Q: What does PET-OMAD-S (machine-learned potential) give for GaAlSe3 (R32)?
A: The average volume per atom is 20.8 A^3/atom.

Q: What does optB86b-vdW give for Sr2Cu2In (Immm) (remark: doubtful: it includes the strain energy of another functional's geometry)?
A: The enthalpy of formation is -0.23 eV/atom.

Task: estimate the r2SCAN result for ferrous oxide (FeO) (Cmc2_1) (in the MnO lattice).
Answer: magnetic moment 0.00 μ_B/atom

Q: What does PET-MAD-S 1.6 (machine-learned potential) give for Cd2Mg4S3Se3 (P3m1) (remark: without LO-TO splitting)?
A: The top zone-centre optical mode is 380 cm^-1.

Task: estimate the r2SCAN result for VPd2Al (Fm-3m) (remark: not the ground state).
Answer: magnetic moment 0.59 μ_B/atom

Q: What does LDA give for zirconium monogermanide (ZrGe) (P6_3/mmc)?
A: The density of states N(E) averaged over approximately E_F ± 0.2 eV is 0.399 states/eV per atom, the mean Fermi speed is 4.305 10⁵ m/s and the ΔE relative to Fm-3m is 213.7 meV/atom.

Task: estimate the LDA result for RbAg2YCl6 (R-3).
Answer: average volume per atom 28.6 A^3/atom

Q: What does r2SCAN give for Sb2Ga2Al3As7 (R3m)?
A: The enthalpy of formation is -0.23 eV/atom.

Q: What does HSE06 give for CdSnBr6 (R-3)?
A: The theoretical minimum direct band gap is 2.008 eV, the harmonic mean of the directional hole effective masses is 0.860 mₑ, the G_H is 11.00 GPa, the Hill Young's modulus E_H is 27.96 GPa, the C11 is 30.02 GPa and the C12 is 9.68 GPa.

Q: What does r2SCAN give for LaY2Cu3O6 (C2/m)?
A: The La–neighbour distance averaged over the 6 closest atoms is 2.433 angstrom and the Y–neighbour distance averaged over the 6 closest atoms is 2.292 angstrom.

Task: estimate the r2SCAN result for Hg2Be3S5 (R3m).
Answer: density ρ 5.290 g cm⁻³, average nearest-neighbor distance ⟨d_NN⟩ 2.173 angstrom, a-axis lattice constant 3.670 angstrom, c 47.50 angstrom and Be-site bond length averaged over the 4 nearest neighbours 2.181 angstrom

Q: What does PET-OMat-S (machine-learned potential) give for La2AgCu (P4/mmm)?
A: The lowest ω_opt(Γ) (< 0 if imaginary) is 53.24 cm^-1.

Task: estimate the rigid-ion Morse (force field) result for Mg3ZnO4 (P-6m2).
Answer: average volume per atom 11.2 A^3/atom

Q: What does PBEsol give for high-pressure clinoenstatite (MgSiO3) (C2/c) (-2.25% biaxial strain in the (001) plane)?
A: The theoretical minimum direct band gap is 4.774 eV.
In the lab, unstrained MgSiO3 (enstatite, Pbca) shows a band gap of 8.8 eV (300 K, normal-incidence specular reflectance).

Task: estimate the PBEsol result for ScIn2N3 (P-3m1).
Answer: C13 99.76 GPa, C33 356.2 GPa, C44 91.57 GPa, ν (Hill average) 0.258, speed of sound (longitudinal, polycrystalline) 6.808 km/s and polycrystalline transverse sound velocity 3.888 km/s

Task: estimate the LDA result for ordered CaAl3.5Ga0.5O7 (P1) (remark: doubtful).
Answer: harmonic mean of the directional hole effective masses 1.640 mₑ